Formula; Space group; Method; Remark; Refractive index anisotropy (Δn); observed
AlBeHO5Si; P21/c, #14; DFT (r2SCAN); of the electrons alone, at long wavelengths; 0.0189; size of the birefringence = 0.019 (euclase, single crystal, at 589 nm)
chalcopyrite P2SiZn; I-42d, #122; DFT (r2SCAN); on the structure from r²SCAN, of the electrons alone, at long wavelengths; 0.0155; size of the birefringence = 0.0065 (at 2066 nm, 77 K)